Simulation summary

r2SCAN ΔSCF run on amorphous indium-zinc oxide (2:1 In:Zn), Zn atom (neighbours O at 1.99, 2.06, 2.08, 2.10 and 2.27 Å; nearest metal In at 2.82 Å), defect-free quenched configuration #4 (remark: not checked against measurements; a learned potential made the glass) finished: core-level Zn 2p binding-energy shift (relative to its element's mean in the defect-free film) = -0.12 eV